DFT results

compound, case, method, remark, shortest pseudocubic lattice parameter [Å], intermediate pseudocubic lattice parameter [Å], largest pseudocubic lattice parameter [Å]
"tetragonal (P42/nmc) HfO2 co-doped with Gd on 6.25% and Ti on 3.12% of the cation sites, with compensating vacancies on 1.56% of the O sites", "0 GPa, Hf29Gd2TiO63 quasirandom supercell, single configuration", r²SCAN+rVV10, not checked against measurements, 5.079, 5.080, 5.148
monoclinic (P21/c) HfO2 with Er on 6.25% of the cation sites and compensating vacancies on 1.56% of the O sites, "clamped to the polar phase's (111) plane at +2% biaxial strain, in its own lowest orientation, one quasi-random Hf30Er2O63 cell", r²SCAN+rVV10, not checked against measurements, 4.962, 5.116, 5.305